Calculated properties

At the HSE06-D3//r2SCAN+rVV10 level, SiHMe3 adsorbed on Ge(100)-(2×1), with one OH and one H on each dimer, and every OH on the same side of the row (coverage 0.78 per nm², reacted: split into SiC3H10O (with OH from the surface, unbound) and H (on Ge), 1 Si-H bond opened) (remark: not checked against measurements; other products may be lower) shows an E_ads for reactive adsorption from the gas phase (negative if exothermic) of -1.50 eV. According to r2SCAN, an O atom (bonded to 3 Ga; 3.27 Å from the defect) at interstitial H (charge +1; as a hydroxyl; nearest metals Ga at 2.3 Å, Zn at 2.3 Å, Ga at 2.6 Å, Ga at 2.7 Å and Ga at 2.8 Å) in a-GaZnO (Ga:Zn = 5:1) (remark: not checked against measurements; a learned potential made the glass; includes a lasting rearrangement of the glass; without the cell's charged background, about 0.2 eV higher per unit of positive charge; with the core hole its sign may differ) has an O 1s binding energy shift in the initial-state approximation, relative to the O mean in the pristine film of -0.16 eV and a ΔEB(O 1s, initial state) with respect to the same site in the defect-free cell of 0.04 eV. At the HSE06 level, a nearest-neighbor N_{B}–Be_{B} pair in h-boron nitride [P63/mmc, No. 194] (expt. lattice, q = +1, sym. Cs) shows a length of the defect's shortest N-N bond of 1.286 Å and a mean separation of the defect's beryllium atom from 2 neighbouring nitrogen atoms of 1.523 Å. According to r2SCAN+rVV10, the reaction Al* + 3 F* + 2 pyridine(g) → Al vacancy + AlF3(py)2(g) (py = pyridine) at a top Al atom (originally bonded to 5 F) on α-AlF3 (11-20) (surface unit cell of 1.39 nm²) (remark: not checked against measurements) has an overall ΔE per removed atom of 1.38 eV. According to r2SCAN+rVV10, the band of the torsion of OH bonded to Si (one mode per cell) at the reacting site after the step Hf-O-H* + SiMe3(NMe2) → Hf-O-SiMe3* + HNMe2 (earlier: HfCl4 binds at O-H and loses Cl as HCl, then H2O replaces the grafted group's Cl with OH, releasing HCl (three times)) on α-cristobalite SiO2(101) with 4.9 single silanols per nm² (1.6 nm² cell) (remark: not checked against measurements; the product may have lower forms) has an infrared intensity per cell for polarization perpendicular to the surface of 9.0 km/mol. At the optB88-vdW//rev-vdW-DF2 level, bond scission in adsorbed SiClI yielding SiCl* + I* on the Si/Ti-terminated (131) plane of the C54 polymorph of TiSi2 (Miller indices for a < b < c) (remark: not checked against measurements) shows an energy change of the surface reaction, each species adsorbed on its own of -0.08 eV. According to r2SCAN+rVV10, the band of the bend of OH bonded to Al (mixed with the Al-O stretch of OH bonded to Al; 3 modes per cell) at the reacting site before the step O-H* + Hf(NMe2)4 → O-Hf(NMe2)3* + HNMe2 on AlN(10-10) surface with each top-layer Al capped by one OH and each top-layer N by one H (0.9 nm² supercell) has a harmonic vibrational frequency (intensity-weighted average) of 838 1/cm and a ν̃_harm with H replaced by ²H of 614 1/cm. At the rev-vdW-DF2 level, CH3CHI adsorbed on Ir(111) precovered with 11.6 F per nm² (1.03 nm² cell) shows an adsorbate net charge from Bader charge analysis of 0.65 e, an adsorption-induced work function change of -1.48 eV and a highest harmonic wavenumber of the adsorbate of 3067 1/cm. According to PBEsol on HSE06 geometries, a nearest-neighbor Sc_{Hf}–N_{O} pair in ferroelectric orthorhombic hafnium oxide (charge +3, spin 1/2, on the O site with 3 Hf at a mean 2.10 Å, about C1 symmetry, nucleus: O with 1 N at 1.34 Å, 1 Sc at 2.14 Å and 2 Hf at 2.36 to 2.81 Å, 1.34 Å from the atom with the most spin) (remark: the electron may be partly the host's own) has an isotropic part of the ¹⁷O hyperfine tensor of -8.61 MHz, a ¹⁷O anisotropic hfi parameter (A∥ − a)/2 of -33.4 MHz, a ¹⁷O quadrupole coupling constant of -11.2 MHz and a ∫(ρ↑ − ρ↓) dV over the atom's Voronoi cell of 0.194 electrons. According to r2SCAN on HSE06 geometries, Ti on Hf's site in HfSiO4 [I41/amd] (charge -2, spin 1, about Cs symmetry, nucleus: Ti with 8 O at 2.12 to 2.71 Å, part of the defect and with the most spin) has a ∫(ρ↑ − ρ↓) dV over the atom's Voronoi cell of 1.691 electrons. According to TASK on r2SCAN geometries, tin-doped P6₃mc InN with 2.78% substitution on the indium sublattice (8.9×10²⁰ dopant atoms/cm³) (periodic neutral impurities, r2SCAN lattice of the undoped host, spin-orbit coupling neglected) (remark: not checked against measurements) has an energy shift of the top of the valence band on doping, with the cores of the host atoms lined up of -0.036 eV, a retained spectral weight at the valence band maximum (VBM) of 96 %, a Sn-projected weight of the valence-band edge of 0.2 %, a dopant-induced CB edge shift (host-core reference) of -0.109 eV, a retained spectral weight at the conduction band minimum (CBM) of 99 % and a tin character of the conduction band edge of 1.8 %. At the HSE06-D3(BJ)//r2SCAN+rVV10 level, the etch reaction ScF3(s) + 2 NMe3(g) → ScF3(NMe3)2(g) of crystalline ScF3 [Pm-3m] (remark: only r2SCAN+rVV10 has a lab check's verdict) shows an overall ΔE per removed atom of 0.91 eV. According to LAK on r2SCAN geometries, a Zn atom (bonded to 4 O; to 5 O without the defect; 3.27 Å from the defect) at interstitial H (charge -1; as H on metal; nearest metals Zn at 1.6 Å, In at 2.2 Å, Zn at 2.4 Å, In at 3.1 Å and Zn at 3.1 Å) in a-InZnO (In:Zn = 1:2) (remark: such values missed their lab check; a learned potential made the glass; usually not the lowest form at this charge) has a zinc-67 quadrupolar coupling C_Q of 35.1 MHz. At the ωB97M-V//ωB97X-D3(BJ) level, the gas-phase dissociation TeH(NEt2) → Te(NEt2) + H (remark: not checked against measurements) shows a BDE(0 K) of 2.49 eV. At the r2SCAN molecular dynamics level, the recoil ejection of ZrF from the surface of fluorinated monoclinic ZrO2(001) surface with 7.5 bridging fluorine atoms per square nanometre (Zr at z_top − 1.14 Å (z_top = highest atom), ZrF kicked as one unit along the outward normal with its shared ligands, bonded to the surface via 4 Zr-O, 1 Zr-F and 1 F-Zr, A = 1.07 nm², T = 0 K, 12.28 eV recoil, single trajectory) (remark: may be off, as the trajectory didn't conserve energy well) shows a potential energy change at 149.72 fs of 8.42 eV and a potential energy change at 212.71 fs of 8.99 eV. According to PBEsol on rescaled r2SCAN geometries, a suspended (0001)-oriented film, 1.03 nm in thickness, of Pd2Al3 [P-3m1, No. 164] ([1-100] transport at 300 K, 10 atomic layers, two Al-terminated surfaces with an as-cut outer Al–Pd interlayer distance of 1.02 Å) (remark: not checked against measurements) has a ballistic-limit G/W of 7.09 G₀/nm, a ballistic conductance per unit area of 0.533 ×10¹⁵ S/m², a ballistic conductance per area normalized to the bulk value of 0.936 and a relative conductivity σ/σ_bulk (constant-τ approximation, same τ for both) of 0.985. According to RPBE ΔSCF on r2SCAN+rVV10 geometries, an N atom (bonded to 2 C and Sn; one of 2 alike) of intact adsorbed Sn(NMe2)4 on adsorbate-free W(110) (coverage 0.88 × 10¹⁴ cm⁻²) (remark: its lab check passed, but had no case like this; at best metastable, as a reacted form is lower) has a BE(N 1s) relative to the Fermi edge with single-line experimental calibration of 397.58 eV. According to HSE06 (partly with r2SCAN force constants) + T-matrix and Boltzmann transport, a Li_{Ga} center in α-gallium nitride (neutral charge state, spin moment 2 μB, defect density 1×10²⁰ cm⁻³, orientationally averaged) (remark: the same calculation in r2SCAN missed its lab check; leaves out scattering by the defect's spin or reorientation; the change in the bonds probably reaches beyond the atoms calculated; from a small supercell, whose images affect the defect strongly; rough, as its distortion may be an artifact of one k-point) has a lattice thermal conductivity at room temperature with a boundary scattering length of 20 nm of 15.0 W/(m K), a lattice thermal conductivity at room temperature with a boundary scattering length of 100 nm of 28.8 W/(m K) and a lattice thermal conductivity at room temperature with a boundary scattering length of 1000 nm of 49.7 W/(m K). According to DD-r2SCAN, a Pt_{Zn} center in wurtzite zinc oxide (ground-state structure at each charge state q) (remark: the spin is unsure; not checked against measurements) has a ΔV_rel (q = +2, EF = EV) of 12.6 Å³, a trace of the relaxation volume tensor for q = +2, EF at the CBM of 17.6 Å³, a change in formation energy per unit tensile biaxial strain in the (001) plane for charge state +2 with the Fermi level at the valence band maximum of -224 meV/% and a strain coefficient of the formation energy for uniaxial stress along [100], tension positive, charge state q = +2, EF = VBM of -61 meV/%. According to ωB97X-D3(BJ), the transition state of the gas-phase ligand exchange Pt(acac)2 + AlI3 → Pt(acac)I + Al(acac)I2 (singlet path; acac: acetylacetonate) has an incipient Al–O bond distance of 1.86 Å and a Mayer bond order of the forming Al-O bond of 0.64. At the DD-r2SCAN + one-dimensional multiphonon theory with HSE06 coupling level, a Hg_{In} center in bixbyite indium oxide (on In bonded to 6 O at 2.19 Å on average, magnetization 1 μB per cell at charge 0 and 0 μB per cell at charge -1) (remark: the host also self-traps holes; from an extrapolated curve; other routes probably dominate; such values missed their lab check badly, and real capture can be far faster) shows a direct nonradiative multiphonon hole capture cross section at room temperature, initial charge state -1 of 9.1e-19 cm². According to r2SCAN, Zn migration by the interstitial mechanism in CaF2 [Fm-3m] (path: the lowest for long-range travel, charge 0) (remark: an unconfirmed saddle; not checked against measurements) has a lowest principal value of the elastic dipole difference, saddle point minus orientation-averaged ground state (positive = expansive) of -4.1 eV, a middle eigenvalue of ΔP = P_saddle − ⟨P_ground state⟩, with ⟨ ⟩ the average over orientations (positive for lattice expansion) of 2.2 eV and a highest principal value of the activation elastic dipole tensor (saddle point minus orientation-averaged ground state, positive for expansion) of 3.7 eV. At the HSE06 level, a Si vacancy near the interface of pseudomorphic Si0.5Ge0.5 on Si(001) (2.0 Å into the Si from interface 1, at a site bonded to 4 Si) (remark: one site in one model; one charge is only metastable; a nearby site is lower; a lower state of another sort isn't counted; this method missed its lab check) shows an E(+2/0) − EV, with EV of Si of 0.09 eV, a CTL (+2/0) depth below the Si CBM of 1.03 eV, an Et − Ev (+1/0), Si0.5Ge0.5 of -0.43 eV, a (+1/0) charge transition level below the CBM of Si0.5Ge0.5 of 1.16 eV, an E(+1/0) − EV, with EV of Si of 0.08 eV and a CTL (+1/0) depth below the Si CBM of 1.04 eV. According to r2SCAN, Ge on Se's site in Zn4SeS3 [P-43m] (an ordered alloy) (remark: a lower state may be missing; the spin is unsure) has a N_unpaired (q = +4) of 0.0.